With LAK, we obtain for tetragonal V2TaHfGe2 in P4mm a ΔEf of -0.53 eV atom⁻¹.

Calculations on tetragonal Ca2HFBr2 in P-4m2 with hybrid DFT (HSE06) yield a theoretical density of 3.299 g/cm^3, an average distance from each atom to its closest neighbor of 2.569 Å, a unit-cell parameter a of 3.848 Å and an average Ca-site bond length (4 nearest neighbors) of 2.326 Å.

Calculations on monoclinic MnCa2SbO6 in C2/m (shear strain of +3.6% between the [001] and [010] directions) with PBEsol+SOC (remark: not the ground state) yield a total magnetic moment per atom of 0.40 Bohr magnetons per atom.

With MACE-MPA-0 (machine-learned potential), we obtain for rhombohedral BiScMg2O6 in R3 an arithmetic mean of the Voigt and Reuss shear moduli of 72.81 GPa, an E_VRH of 186.5 GPa, a single-crystal elastic constant C11 of 247.7 GPa, a single-crystal elastic constant C12 of 104.7 GPa, a single-crystal elastic constant C13 of 87.73 GPa and a single-crystal elastic constant C33 of 223.4 GPa.

With DFT (r2SCAN), we obtain for Ga2B4As3Sb3 in P3m1 an average volume per atom of 18.9 Å^3/atom.

Calculations on tetragonal Al4NiFeRu2 in P4mm with PET-OMat-S (machine-learned potential) yield a min. optical phonon freq. at Γ (imag. as negative) of 108.5 1/cm.

Calculations on triclinic Pb4ZnS4Se in P1 with DFT-PBEsol yield an average volume per atom of 24.9 Å^3/atom.

Calculations on tetragonal TiCo2Si2 in I4/mmm with LAK (remark: doubtful: it includes the strain energy of another functional's geometry) yield a ΔEf of -0.38 eV atom⁻¹.

Calculations on Mg2Hg3ZnS6 in P3m1 (at 1 GPa) with DFT-PBEsol yield an average volume per atom of 23.1 Å^3/atom.

With DFT-PBEsol, we obtain for UAuSb2 in P4/nmm (remark: not the ground state) a density of states within about 0.2 eV of the Fermi energy of 1.858 states/eV per atom, a DOS spin polarization near EF of 79.40 % and a highest spin moment of any atom of 2.125 μB.

With DFT-PBEsol, we obtain for B2 neptunium monotelluride a density of states within about 0.2 eV of the Fermi energy of 3.211 states/eV per atom, a mean Fermi velocity ⟨vF⟩ of 1.056 10⁵ m/s, a DOS spin polarization near EF of 89.27 %, an arithmetic mean of the Voigt and Reuss shear moduli of 44.58 GPa, an E_VRH of 111.9 GPa and a single-crystal elastic constant C11 of 124.8 GPa.

Calculations on trigonal ordered MgS0.125Se0.875 in P3m1 ((0001) biaxial strain, ε = -3%) with revPBE0 yield a calculated minimum vertical band gap of 4.480 eV.